Q: What does the equilibrium of free and self-trapped holes give for beta-Ga2O3 (space group C2/m) (density: 18, kelvin: 300, masses: electron 0.26 hole 7.56)?
A: The Fermi level at 300 K, above the valence-band top is 0.17 eV and the share of the dopant's charge that native defects cancel is 23 %.